Simulation summary

PET-MAD-S 1.6 (machine-learned potential) gives MgSn2Bi2 (Cmc21) (remark: doubtful) a B0 of 45 GPa.
PET-OMat-S (machine-learned potential) gives Pt3Te2 (R32) (remark: without LO-TO splitting) a highest phonon wavenumber at q = 0 (without LO–TO splitting) of 169 cm-1.